With ωB97M-V//ωB97X-D3(BJ), we obtain for the gas-phase oxidative addition Ru(C2H5)Cp(CO) + HBr → RuH(C2H5)CpBr(CO) a quantum tunnelling correction factor at 100 °C from the Eckart model for the highest transition state of 1.3, a quantum tunnelling correction factor at 200 °C from the Eckart model for the highest transition state of 1.2, a quantum tunnelling correction factor at 300 °C from the Eckart model for the highest transition state of 1.1 and a quantum tunnelling correction factor at 400 °C from the Eckart model for the highest transition state of 1.1.
Calculations on the elementary step CH<sub>3</sub>C(CH<sub>2</sub>)NH* → CH<sub>2</sub>C(CH<sub>2</sub>)NH* + H* at the Hf/N-terminated (100) surface of HfN with optB88-vdW//rev-vdW-DF2 (remark: not checked against measurements) yield an energy of reaction with all species adsorbed separately of -0.24 eV.
Calculations on Pb on Hf's site in monoclinic HfO2 (P21/c) (charge +1, spin 1/2, about C1 symmetry, nucleus: Pb with 7 O at 2.10 to 2.35 Å, part of the defect, 2.35 Å from the atom with the most spin) with r2SCAN on HSE06 geometries (remark: the isotropic part lacks core polarization) yield a ²⁰⁷Pb isotropic hyperfine constant A<sub>iso</sub> of -123 MHz and an anisotropic ²⁰⁷Pb hyperfine constant b (A∥ = a + 2b) of -4.90 MHz.
With hybrid DFT (HSE06), we obtain for a complex of a missing Si atom and vanadium incorporated on the Si sublattice in 4H-silicon carbide (4H polytype, charge -1, spin 1, on the hexagonal site of Si and the quasi-cubic site of Si, about Cs symmetry, nucleus: Si with 4 C at 1.84 to 1.90 Å, 1.84 Å from the atom with the most spin, mean of 2 alike) (remark: the isotropic part lacks core polarization) an isotropic part of the ²⁹Si hyperfine tensor of 12.8 MHz and an anisotropic ²⁹Si hyperfine constant b (A∥ = a + 2b) of -0.43 MHz.
Calculations on a C atom (in C12H14O3Y; bonded to H, O, 2 C and Y) of the adsorbed product of the step O-Y(MeCp)2* + O3 → O-Y(MeCp)(MeCpO3)* (earlier: Y(MeCp)3 binds at O-H and loses MeCp as MeCpH) on OH-terminated α-cristobalite SiO<sub>2</sub>(101) bearing 4.9 single Si–OH groups per square nanometer (at a coverage of 0.61/nm²) with HSE06 ΔSCF on r2SCAN+rVV10 geometries (remark: not checked against measurements; the product may have lower forms) yield a core-level C 1s binding-energy shift (relative to C bonded to H, 2 C and Y in gaseous Y(MeCp)3, C-C 1.41 Å, C-Y 2.72 Å) of 2.36 eV.
Calculations on a surface Mg atom (bonded to 5 O, and to F of the adsorbate; 0.2 Å above the adsorbate-free surface's top heavy atom; one of 2 alike) beside reacted NF3 (split into FN (on Mg and O) and 2 × F (on Mg)) on bare MgO(100) (coverage 0.71 per nm²) with r2SCAN ΔSCF on r2SCAN+rVV10 geometries (remark: its lab check passed, but had no case like this; its calibration, in a metal, may not carry over; other products may be lower) yield a Mg 2p3/2 BE (vs. E<sub>vac</sub> of the adsorbate-free surface, one-point calibration to experiment) of 53.70 eV.
Calculations on aqueous [Sn(C2H4NO2)2(OH)2] (distorted octahedral, singlet, ligand bound by 2 amine N and 2 carboxyl O; ligand, in any protonation state: glycinate) with B3LYP-D4/C-PCM with no outer waters yield a shortest Sn–ligand bond distance among the carboxyl O donors of 2.142 Å, a length of the longest tin–carboxyl oxygen bond of 2.150 Å, a length of the bond between Sn and the amine N of the ligand of 2.223 Å and a bond length R(Sn–OH) of 2.017 Å.
With r2SCAN+rVV10, we obtain for Sn_4 on W(110)-(2×1)-O (0.5 ML, threefold hollow sites) (most stable three-dimensional or standing geometry) a shortest Sn-Sn distance in the cluster of 2.79 Å, a min. distance to a surface oxygen atom of 2.83 Å, a net Bader charge of the cluster of 0.54 e, a total Hirshfeld spin moment of the cluster of 0.0 μ_B and a cluster/support interaction energy with the isolated cluster kept at its adsorbed geometry (positive for attraction) of 6.21 eV.
With optB88-vdW//rev-vdW-DF2, we obtain for CH3CH2O adsorbed on Mo(110) precovered with 5.3 I per nm² (1.12 nm² cell) (remark: the same calculation in rev-vdW-DF2 missed its lab check on clean surfaces; the layer rearranges into a higher form than its reference, and a lower one may exist) a reaction energy to form it from the gases CH<sub>4</sub>, H<sub>2</sub>O and H<sub>2</sub> of 0.36 eV and a weakening of adsorption relative to the clean surface (positive if weaker) of 0.63 eV.
With hybrid DFT (HSE06), we obtain for the Si-N pair (Si<sub>Al</sub>–N<sub>O</sub>) in theta-aluminium oxide (C2/m) (most favourable atomic arrangement for each defect charge) (remark: not checked against measurements) a lowest eigenvalue of the elastic dipole tensor in charge state 0 (positive for lattice expansion) of -3.2 eV, a middle principal value of the elastic dipole tensor P<sub>ij</sub> at q = 0 (positive = expands the crystal) of -1.6 eV and a largest principal value of the elastic dipole tensor in charge state 0 (positive for lattice expansion) of 1.6 eV.
Calculations on the SiCl<sub>3</sub>–Cl bond-breaking step SiCl<sub>4</sub>* → SiCl<sub>3</sub>* + Cl* on Si-terminated NiSi<sub>2</sub>(111) with 5.2 CH<sub>2</sub>CHCH<sub>2</sub> nm⁻² preadsorbed (A = 1.15 nm²) with r2SCAN+rVV10//rev-vdW-DF2 (remark: the same calculation in rev-vdW-DF2 missed its lab check on clean surfaces' barriers; the layer has a lower arrangement that the search missed; the surface itself rearranges; the search may have missed a lower arrangement of the layer; the barrier may be too low, as DFT didn't follow the whole path) yield an E<sub>a</sub>,app (from the gas-phase reactant) of 1.94 eV.
With DFT (r2SCAN), we obtain for an In atom (bonded to 5 O at 2.10 to 2.22 Å) in amorphous In-Ga oxide (In:Ga = 1:2) (defect-free, quenched sample 5) (remark: such values missed their lab check, which had only other elements; a learned potential made the glass) a ¹¹⁵In NQCC (C_Q) of 193 MHz and an EFG asymmetry parameter η of 0.33.
With r2SCAN+rVV10 on rescaled r2SCAN geometries, we obtain for diffusion of interstitial C in titanium disilicide (Cmcm) (remark: not checked against measurements) a migration energy E<sub>m</sub> along [001] excluding zero-point energy of 1.71 eV and a migration energy E<sub>m</sub> along [001] including r2SCAN ZPE of 1.67 eV.
Calculations on diffusion of the interstitial N in bulk C11b WSi2 with DFT (r2SCAN) (remark: not checked against measurements) yield a migration energy of 0.89 eV.
Calculations on the band of the Ge-H stretch of GeH bonded to three Ge (one mode per cell) at the reacting site after the step GeH4(g) → GeH3* + H* (at the two atoms of one dimer (bare Ge and bare Ge)) on pristine Ge(001)(2×1) (simulation cell of 2.6 nm²) with DFT (PBEsol) (remark: the product may have lower forms) yield an average length of the stretching bonds of 1.554 Å.
With optB88-vdW on rev-vdW-DF2 geometries, we obtain for an ordered monolayer of the amine C4H11N (R-NH2 → RNH2*, R = butyl) on bare Al(111) substrate (coverage 4.15 molecules nm⁻², 2 per surface cell) (remark: this kind of calculation missed its lab check; such changes were mostly too negative; noisy by about 0.05 eV; a thicker slab binds a little more weakly; its size may be too small, as electrons may leak into the layer) a work function shift relative to the uncoated surface of -2.38 eV.
Calculations on the etch step (*N)SiF3 + Cl(g) → *N• + SiClF3(g) (Cl• breaking the last Si-N back bond, from the Si side; once the site has reacted with 2 HF) on amorphous Si3N4 with 4.3 F and 4.3 NH per nm² (at a site where one Si atom starts bonded to F at 1.57, F at 1.58, F at 1.58, N at 1.67 Å, 1.16 nm² cell) with rev-vdW-DF2//r2SCAN+rVV10 (remark: not checked against measurements; its edge-sharing tetrahedra may be unusually reactive; one patch of a glass that a learned potential made; one site of one small amorphous model; the surface is metastable, as it has a lower form; without the halogen atom's spin-orbit coupling) yield a reaction energy from the separated reactants to the separated products of 0.23 eV.
With LAK on r2SCAN geometries, we obtain for an O atom (bonded to 1 In and 2 Ga; 3.31 Å from the defect) at an O vacancy (charge +2; the missing O was bonded to 2 In and 1 Ga; nearest metals In at 2.3 Å, In at 2.4 Å, Ga at 3.3 Å, In at 3.4 Å and In at 3.6 Å) in amorphous In-Ga oxide (In:Ga = 1:1) (remark: such values missed their lab check; a learned potential made the glass) a C_Q(¹⁷O) of 5.86 MHz.
With RPBE, we obtain for substitution of Si by Mn at the coincidence interface formed by the Si-terminated (111) surface of CoSi<sub>2</sub> and the N-terminated (0001) surface of WC-type TaN (one solute per 0.86 nm² of interface, lattice-matched at 7:12 surface cells with a 10.9° twist, mismatch strain of -2.2% and -2.2% taken up by TaN) (remark: the same calculation in r2SCAN missed its lab check; an idealized interface, with no sites tried inside the TaN; a lower structure may exist; the clean interface may be only metastable; the conductor would break within itself first; the fracture surfaces are metastable) a change in ideal work of separation per segregant atom, Rice-Wang thermodynamic model, segregant on the CoSi<sub>2</sub> fracture surface (negative if embrittling) of -0.05 eV.
With ωB97X-D3(BJ), we obtain for the gas-phase ligand exchange Co(tmeda)Cl2 + SiH3N(CH3)2 → Co(N(CH3)2)(tmeda)Cl + SiH3Cl (tmeda: tetramethylethylenediamine) a bond length r(Co–Cl) (reactant 1, reacting bond) of 2.21 Å, a Mayer bond order of the reacting Co-Cl bond in the first reactant of 0.85, a first reactant's Hirshfeld charge on cobalt of 0.26 e, a d(Si–N) of the reacting bond in the second reactant of 1.72 Å, a Si–N Mayer bond order in the second reactant (reacting bond) of 1.11 and a silicon partial charge in reactant 2 (Hirshfeld scheme) of 0.34 e.
With rev-vdW-DF2, we obtain for the band of the antisymmetric Al-N stretch of NH bonded to three Al (9 modes per cell) on AlN(10-10), with one NH2 on each top Al and one H on each top N (0.9 nm² cell) (remark: not checked against measurements) an out-of-plane IR intensity per cell of 3.4 km/mol.
Calculations on the etch step (*Si)2SiBr2 + HBr(g) → (*Si)SiBr3 + *SiH (HBr breaking the Si-Si back bond; once the site has reacted with 1 Br2) on mono-Br-terminated Si(100)-(2×1) (one Br bonded to each dimer atom) (cell area 1.18 nm²) with ωB97M-V//r2SCAN+rVV10 (remark: not checked against measurements; includes the strain of a crowded layer; one ligand starts as a bridge to another atom) yield a reactant adsorption energy before reaction (negative means binding) of -0.21 eV.
Calculations on an ordered monolayer of the phosphonic acid C12H24F3O3P (R-PO(OH)2 → RPO3H* + ½ H2, R = 12,12,12-trifluorododecyl) on uncoated NiAl(110) substrate with optB88-vdW on rev-vdW-DF2 geometries (remark: not checked against measurements; a small difference, which magnifies errors) yield a reaction energy per additional molecule as coverage goes from 2.89 to 3.46 nm⁻² (negative if favourable) of -3.6 eV and a reaction energy per additional molecule as coverage goes from 3.46 to 4.33 nm⁻² (negative if favourable) of -4.3 eV.
With rev-vdW-DF2, we obtain for the band of the antisymmetric Ga-N stretch of NH bonded to three Ga (mixed with the Ga-N stretch of NH2 bonded to Ga; 11 modes per cell) on GaN(10-10) with 1 ML NH<sub>2</sub> atop surface Ga and 1 ML H atop surface N (one per site) (simulation cell of 1.0 nm²) an average length of the stretching bonds of 1.954 Å.
Calculations on the 11 O atoms (those within 4 Å of the defect) at an O vacancy (charge 0; the missing O was bonded to 4 Zn; nearest metals Zn at 1.6 Å, Zn at 1.8 Å, Zn at 1.8 Å, Zn at 2.2 Å and Zn at 2.7 Å) in amorphous In-Zn oxide (In:Zn = 1:5) with DFT (r2SCAN) (remark: not checked against measurements; a learned potential made the glass; it may ionize in a larger cell) yield an average defect-induced change in the initial-state O 1s binding energy of the same atoms of 0.05 eV.
Calculations on the gas-phase dissociation NbCl4(NHtBu)⁺ → NbCl4⁺ + NHtBu with ωB97M-V//ωB97X-D3(BJ) (remark: not checked against measurements; the ion is at best metastable) yield a dissociation energy (T = 0 K) of 1.84 eV.
With r2SCAN+rVV10, we obtain for initially bare Cu(100), after adsorbing 11.8 S per nm² (1.01 nm² cell) (remark: a rebuilt layer, which a real surface needn't reach; from a provisional projection) an average ICOHP(S–Cu) (added S bound to 6 Cu, one or more of which sit over 0.6 Å above it) of -1.52 eV and a bond order (ICOBI) averaged over the bonds from added S to its Cu neighbours (6 bonded, one or more over 0.6 Å higher than the S) of 0.20.
Calculations on the reaction Rh(CH2CHCHCH2)(Cp)* + O* → Rh(CH2CHCCH2)(Cp)* + OH* on Rh(211) precovered with 7.9 O per nm² (A = 1.78 nm²) with RPBE//rev-vdW-DF2 (remark: the barrier may be too high, as the path starts above the reactants' lowest state; the layer rearranges into a higher form than its reference, and a lower one may exist; the clean surface's cell may differ in width; it binds differently on the clean surface) yield a coverage-induced shift of the transition-state energy from its clean-surface value, both relative to the gas phase of 3.55 eV.
With HSE06-D3(BJ)//r2SCAN+rVV10, we obtain for the etch step (*N)(*O)2Si(NH2) + HF(g) + NH3(g) → (*N)(*O)SiF(NH2) + *OH + NH3(g) (HF breaking the Si-O back bond, with NH3 as the proton's relay) on NH<sub>2</sub>/OH/NH-terminated a-Si<sub>2</sub>N<sub>2</sub>O (1.7, 3.4 and 3.4 groups/nm², respectively) (central Si with r(Si–O) = 1.63, 1.64 Å and r(Si–N) = 1.71, 1.72 Å before reaction, scissile bond 1.63 Å, A<sub>cell</sub> = 1.18 nm²) (remark: r2SCAN+rVV10 missed its lab check on barriers; a better way to the gas may need less; a higher saddle may lie on the way; a proton is already shared or passed in the adsorbed state; its edge-sharing tetrahedra may be unusually reactive; one patch of a glass that a learned potential made; one site of one small amorphous model; other bonds change too; the saddle covers only a later part of the step; the surface is metastable, as it has a lower form) an effective activation energy E<sub>a</sub>,eff (largest rise from any state to any subsequent state, desorption included) of 1.38 eV.
Calculations on the H-Sc pair (H<sub>i</sub>–Sc<sub>Hf</sub>) in ordered Hf<sub>0.5</sub>Zr<sub>0.5</sub>O<sub>2</sub> (Pc) (overall spin moment 0 μB when the defect charge is 0, 1 μB when it is -1) with DD-r2SCAN (remark: one charge is never the lowest (negative U); from an extrapolated curve; such values missed their lab check) yield an E<sub>rel</sub> (q = -1, from the q = 0 geometry) of 0.94 eV and a Huang–Rhys factor in charge state -1, starting from the geometry of charge state 0 of 18.
With CCSD(T)//ωB97X-D3(BJ), we obtain for gaseous WO3 (name: tungsten trioxide) an EA (adiabatic) of 3.44 eV.
Calculations on the step in which adsorbed RuCl2(CO)3 and adsorbed H react to give adsorbed RuCl(CO)3 and adsorbed HCl on Al/Ru-terminated RuAl(110) with RPBE//rev-vdW-DF2 (remark: the barrier may be too low, as DFT didn't follow the whole path; the saddle is mainly another motion than the bond's breaking) yield a ΔE‡ from the separately adsorbed reactants of 1.35 eV.